We ran hybrid DFT (HSE06) on P on Zr's site in HfZrO4 (space group P21) (an ordered alloy) and found that its r_min(P–O), charge state q = +1 is 1.56 angstrom, its off-center distance of the P dopant, charge state +1 is 0.26 angstrom, its r_min(P–O), charge state q = -1 is 1.64 angstrom and its off-center distance of the P dopant, charge state -1 is 0.59 angstrom. When a phosphorus atom occupying a titanium lattice site in anatase TiO2 (space group I41/amd, #141) is calculated with DD-RSH-CAM, the r_min(P–O), charge state q = +1 is 1.69 angstrom, the off-center distance of the P dopant, charge state +1 is 0.00 angstrom, the r_min(P–O), charge state q = 0 is 1.69 angstrom and the off-center distance of the P dopant, charge state 0 is 0.01 angstrom.